Formula; Symmetry; Method; Formation energy [eV per atom]
CaLaAgSe3; Pnma; r²SCAN; -1.76